At the DFT-r2SCAN level, B2NbNi2 (I4/mmm) shows an elastic constant (C11) of 461 GPa, an elastic constant (C12) of 211 GPa, an elastic constant (C13) of 172 GPa, an elastic constant (C33) of 524 GPa, an elastic constant (C44) of 189 GPa and an elastic constant (C66) of 229 GPa.

According to r²SCAN+rVV10, InGaSe3 (P61) has a mean Bader charge (In) of 1.19 e, a mean Bader charge (Ga) of 1.07 e and a mean Bader charge (Se) of -0.75 e.

At the DFT-r2SCAN level, O12P4Sn (C2/c) shows a mean Bader charge (Sn) of 2.83 e, a mean Bader charge (P) of 3.89 e and a mean Bader charge (O) of -1.53 e.

According to DFT-r2SCAN, La2Ni4Sn3Ge (P-4m2) has a field gradient Vzz (La) of 2.66 ×10²¹ V/m², a field gradient's asymmetry (La) of 0.45, a quadrupole coupling size (La) of 13.3 MHz, a highest NQR line (La) of 2.78 MHz, a field gradient Vzz (Ge) of -8.45 ×10²¹ V/m² and a field gradient's asymmetry (Ge) of 0.00.

At the DFT-r2SCAN level, ErGe2Ni (Cmcm) shows an elastic constant (C11) of 153 GPa, an elastic constant (C12) of 85.1 GPa, an elastic constant (C13) of 74.0 GPa, an elastic constant (C22) of 174 GPa, an elastic constant (C23) of 118 GPa and an elastic constant (C33) of 152 GPa.

According to DFT-r2SCAN, Ga4Ti2Tm (I4/mmm) (remark: metallic, and in good metals electrons carry most of the heat) has a bulk over shear modulus of 1.63, a longitudinal sound speed of 5.07 km/s, a transverse sound speed of 2.95 km/s, a mean sound speed of 3.27 km/s, a Debye temperature of 376 K and a minimum lattice thermal conductivity of 0.91 W/(m K).

According to r²SCAN+U+rVV10, Cl8CsFe2Sn (C2/m) has a field gradient Vzz (Cs) of -7.38 ×10²¹ V/m², a field gradient's asymmetry (Cs) of 0.15, a quadrupole coupling size (Cs) of 0.612 MHz, a highest NQR line (Cs) of 0.131 MHz, a field gradient Vzz (Fe) of 9.76 ×10²¹ V/m² and a field gradient's asymmetry (Fe) of 0.22.

According to r²SCAN+U, Sr2WMoO6 (P21/c) has a nearest neighbours (W–O) of 1.91 Å, a nearest neighbours (Mo–O) of 2.10 Å and a nearest neighbours (Sr–O) of 2.54 Å.